DFT results

We ran an independent-particle absorption spectrum (r²SCAN, shifted to HSE06's gap) on Rb5AsS4Br2 (space group Amm2) and found that its calculated height of the onset of absorption above the band gap is 0.37 eV, its birefringence at 589 nm is 0.012 and its refractive index at 589 nm is 1.80.